First-principles data

compound  space group  system  functional  remark  ⁴⁷Ti Fermi contact term a<sub>iso</sub> [MHz]
antiferrodistortive strontium titanate  -  Mo<sub>Ti</sub> defect, charge -1, spin 3/2, about C4h symmetry, nucleus: Ti with 6 O at 1.88 to 1.99 Å, 3.9 Å from the atom with the most spin, mean of 6 alike  r²SCAN on HSE06 geometries  hardly checked against measurements for such a metal; much of the isotropic part may be the PAW potential's error; some of the distortion may be the host's own; the orbital term is left out, and may be large; in a test radical the isotropic part was over 25% off the all-electron value  0.92
zinc-blende gallium phosphide  -  Ti<sub>Ga</sub> defect, charge 0, spin 1/2, about D2 symmetry, nucleus: Ti with 4 P at 2.42 to 2.43 Å, part of the defect and with the most spin  PBEsol on HSE06 geometries  transition-metal guests' couplings missed their lab check; another electronic state than HSE06's; much of the isotropic part may be the PAW potential's error; the orbital term is left out, and may be large  15.8
rutile titanium dioxide  -  F<sub>O</sub>-F<sub>O</sub> pair, charge 0, spin 1, about C2 symmetry, nucleus: Ti with 6 O at 2.00 to 2.03 Å, with the most spin, mean of 2 alike  HSE  hardly checked against measurements for such a metal; much of the isotropic part may be the PAW potential's error; the orbital term is left out, and may be large  14.7
beta-Si3N4  P63/m  C on Si's site next to Ti on Si's site, charge -1, spin 1/2, about Cs symmetry, nucleus: Ti with 5 N at 1.93 to 2.42 Å, part of the defect and with the most spin  r²SCAN on HSE06 geometries  transition-metal guests' couplings missed their lab check; much of the isotropic part may be the PAW potential's error; the orbital term is left out, and may be large; in a test radical the isotropic part was over 25% off the all-electron value  21.0
HfZrO4  Pc  Al on Hf's site next to Ti on Hf's site, polar orthorhombic phase, Hf and Zr in alternate (001) planes, charge -2, spin 1/2, about C1 symmetry, nucleus: Ti with 6 O at 1.98 to 2.19 Å, part of the defect and with the most spin  r²SCAN on HSE06 geometries  transition-metal guests' couplings missed their lab check; much of the isotropic part may be the PAW potential's error; the orbital term is left out, and may be large; in a test radical the isotropic part was over 25% off the all-electron value  19.7
monoclinic zirconia  -  Ti<sub>Zr</sub>-F<sub>i</sub> pair, charge -2, spin 1/2, about C1 symmetry, nucleus: Ti with 7 O at 1.97 to 2.44 Å, part of the defect and with the most spin  PBEsol on HSE06 geometries  transition-metal guests' couplings missed their lab check; much of the isotropic part may be the PAW potential's error; the orbital term is left out, and may be large  30.0
hafnon (hafnium silicate)  -  F<sub>O</sub>-Ti<sub>Hf</sub> pair, charge 0, spin 1/2, about Cs symmetry, nucleus: Ti with 7 O at 2.01 to 2.33 Å, part of the defect and with the most spin  PBEsol on HSE06 geometries  transition-metal guests' couplings missed their lab check; much of the isotropic part may be the PAW potential's error; the orbital term is left out, and may be large  37.2
4H-SiC  P63mc  F on C's site next to Ti on Si's site, 4H polytype, charge 0, spin 1/2, on the hexagonal site of Si and the quasi-cubic site of C, about Cs symmetry, nucleus: Ti with 3 C at 1.99 to 2.08 Å and 1 F at 2.02 Å, part of the defect and with the most spin  PBEsol on HSE06 geometries  transition-metal guests' couplings missed their lab check; much of the isotropic part may be the PAW potential's error; the orbital term is left out, and may be large  9.06